First-principles data

When K2HfAs6O12 [No. 148] is calculated with HSE06, the computed Eg^dir is 4.67 eV and the bandgap calculated with spin–orbit coupling (SOC) is 4.50 eV.